wurtzite cadmium telluride [P6_3mc, No. 186], substitutional Hg on the Cd site, substituted fraction x = 1/18 by r²SCAN → energy of substitution 0.8 eV
Cs6BiSbTe6 [R3m] by HSE → calculated band-gap energy 1.8 eV
BaIn2Sb [P4mm], neutral Sb vacancy, 32-atom cell, from the pure elements by PET-OMat-S (machine-learned potential) → E_f 1.4 eV
In2NSc6 [Fm-3m, No. 225], neutral In self-interstitial, supercell size: 36 atoms, reference: pure elements by optB88-vdW (remark: doubtful: it includes the strain energy of another functional's geometry) → E_f 3.1 eV
CaCO3 (calcium carbonate) [P-1, No. 2], (001)-oriented surface, 6.2 Å thick film by mBEEF (remark: doubtful: it includes the strain energy of another functional's geometry) → surface energy σ 0.4 J/m^2; vs observed: CaCO3 (R-3c): surface energy 0.23 J/m² (single crystal, 298 K)
Sc4SeTe4 [C2/m, No. 12], substitutional I on the Te site (5-fold site), substituted fraction x = 1/12 by GGA-PBEsol → energy of substitution 0.3 eV
RuSnTiV [F-43m, No. 216] by GGA-PBEsol → electronic density of states near the Fermi level (within about 0.2 eV) 0.320 states/eV per atom, mean magnitude of the group velocity on the Fermi surface 2.273 10⁵ m/s, spin polarization near the Fermi level -40.58 %, G_VRH 85.54 GPa, isotropic Young's modulus in the Voigt–Reuss–Hill (VRH) scheme 221.6 GPa, single-crystal elastic constant C11 265.8 GPa
AuPt3Zn2 [P4/mmm, No. 123], neutral O interstitial defect, 24-atom simulation cell by HSE → electronic density of states near the Fermi level (within about 0.4 eV) 0.266 states/eV per atom
NiV2O6 [C2/c], (001) surface, 5.3 Å film by HSE (remark: doubtful: two programs disagree under PBEsol) → calculated band-gap energy 3.8 eV
Bi3SbTe6 [P2_1/m, No. 11], substitutional Sn on the Bi site (site 2 of 3), substituted fraction x = 1/12 by GGA-PBEsol → energy of substitution 0.1 eV
Pt2Ta [Immm, No. 71], (001)-oriented surface, 12.7 Å thick film by GGA-PBEsol → surface energy σ 2.6 J/m^2
MoRh2 [Pnma], (001) surface, 12.3 Å film by BEEF-vdW → vacuum work function 4.5 eV
LiNbO3-type zinc metastannate [R3c, No. 161], substitutional Nb on the Sn site, 12.5% Nb substitution by r²SCAN → unit cell dimension a 5.283 Å, lattice constant c 14.08 Å, average distance from the dopant site to its 6 nearest neighbors 2.017 Å, change in cell volume per atom 0.949 %
CuSbSe [P2_13, No. 198], substitutional Sn on the Sb site, substituted fraction x = 1/8 by DFT-LDA → electronic density of states near the Fermi level (within about 0.4 eV) 0.400 states/eV per atom
AlIn3O8Zn2 [R-3m, No. 166] by DFT-LDA → calculated widest gap in the density of states around EF 1.593 eV, calculated energy separation between the highest filled and lowest empty states 1.593 eV
Rh3Ru [P6_3/mmc, No. 194], (10-10)-oriented surface, 9.3 Å thick film by HISS → calculated band-gap energy 0.0 eV
CuS4SrTa [P2_1/m, No. 11], substitutional Mg on the Cu site, substituted fraction x = 1/4 by HSE → unit cell dimension a 5.907 Å, lattice parameter b 8.523 Å, lattice constant c 7.774 Å, average distance from the dopant site to its 4 nearest neighbors 2.436 Å, change in cell volume per atom 0.163 %
K2NaNbO4 [I-4, No. 82], (100)-oriented surface, 14.3 Å thick film by r²SCAN → VBM depth below vacuum 5.8 eV
Cs2SnCl6 (cesium hexachlorostannate) [P-3m1, No. 164] by r2SCAN+SOC → calculated minimum vertical band gap 3.187 eV; vs observed: Cs2SnCl6 (vacancy-ordered double perovskite, Fm-3m): band gap 3.9 eV
La2RuPd [Fm-3m], (110) surface, 12.6 Å film by GGA-PBEsol → calculated band-gap energy 0.0 eV
Bi2GeTe4 [R-3m, No. 166] by ωB97X → calculated widest gap in the density of states around EF 4.638 eV, calculated energy separation between the highest filled and lowest empty states 4.638 eV; vs observed: band gap 0.23 eV
Hg3Te4Zn [I-42m, No. 121] by r²SCAN → unit cell dimension a 6.455 Å, lattice constant c 12.90 Å, ρ_calc 7.277 g/cm^3, average nearest-neighbor distance ⟨dNN⟩ 2.727 Å, minimum nearest-neighbour distance 2.658 Å
Co5Fe2MnPd [Cm, No. 8] by PET-OMat-S (machine-learned potential) → speed of sound (shear waves, polycrystal) 3.558 km s⁻¹, elastic-constant Debye temperature TD 519.8 K
Cd4GeP7Sr6 [P1, No. 1], middle impurity pair by optPBE-vdW (remark: doubtful: it includes the strain energy of another functional's geometry) → energy of the pair relative to the two isolated defects 0.477 eV
Nb2Pd9Y [P4/mmm, No. 123], substitutional W on the Nb site, substituted fraction x = 1/8 by MACE-MPA-0 (machine-learned potential) → energy of substitution 1.6 eV
Al4Co2Ir [R-3m, No. 166], neutral antisite Co on the Ir sublattice, supercell size: 28 atoms, reference: pure elements by optB88-vdW (remark: doubtful: it includes the strain energy of another functional's geometry) → E_f 0.7 eV
Tl5Br4I [C2/m], (110) surface, 8.9 Å film by mBEEF → electron affinity (EA) 2.7 eV
CdPb4Te5 [Immm, No. 71] by SCAN (remark: doubtful: it includes the strain energy of another functional's geometry) → formation energy -0.4 eV atom⁻¹
Br6Ca2Mn [C2/m, No. 12], two-dimensional (2D) nanosheet, number of layers: 2 by rVV10 → largest on-site spin moment 4.529 μ_B
GeN4Si2 [P2_1/m, No. 11], substitutional Sb on the Si site (site 1 of 2), substituted fraction x = 1/8 by SCAN → calculated widest gap in the density of states around EF 1.902 eV, calculated energy separation between the highest filled and lowest empty states 0.000 eV
4H-zinc sulfide [P6_3mc, No. 186], substitutional Sn on the S site (site 1 of 2), substituted fraction x = 1/16 by HSE → calculated energy separation between the highest filled and lowest empty states 0.000 eV
hexagonal tungsten carbide by HSE → electronic density of states near the Fermi level (within about 0.4 eV) 0.094 states/eV per atom